{"formula": "yttrium hafnium oxide (Y2Hf2O7)", "sg": "C2/m", "xc": "DFT-PBEsol", "formation energy per atom [eV per atom]": -3.51}